We ran r2SCAN+rVV10 on a (100)-oriented surface of La5ThW2O13Cl5 [#2] and found that its E_surf is 0.6 J m-2.
We ran DFT (r2SCAN) on a (10-14)-oriented surface of AuHf2(PO4)3 [#167] (remark: perhaps lowered by a distortion) and found that its E_surf is 0.7 J m-2.
When a (105)-oriented surface of TlBa4InTa2O12 [#88] is calculated with DFT (r2SCAN), the E_surf is 1.3 J m-2.
When a (101)-oriented surface of Mg4Si7O18 [#66] is calculated with DFT (r2SCAN), the E_surf is 1.3 J m-2.
When a (0001)-oriented surface of YCu2 [#191] is calculated with DFT (r2SCAN), the E_surf is 1.3 J m-2.
We ran DFT (r2SCAN) on the (010) surface of Mg16Sb8N23F [P1] (remark: may be polar) and found that its E_surf is 1.7 J m-2.
When the (21-30) surface of wurtzite MgTe [P63mc] is calculated with r2SCAN+rVV10, the E_surf is 0.4 J m-2.
When a (101)-oriented surface of NaAgGa2O4 [#4] is calculated with DFT (r2SCAN) (remark: may be polar), the E_surf is 1.0 J m-2.
We ran DFT (r2SCAN) on a (102)-oriented surface of AgCo2O4 [#10] and found that its E_surf is 0.8 J m-2.
When a (100)-oriented surface of Ca24PdSn3O32 [#38] is calculated with DFT (r2SCAN), the E_surf is 0.8 J m-2.
When the (100) surface of Ti7MoN8 [Fm-3m] is calculated with DFT (r2SCAN), the E_surf is 1.4 J m-2.
When a (010)-oriented surface of CsAg7Bi8F32 [#8] is calculated with DFT (r2SCAN), the E_surf is 0.5 J m-2.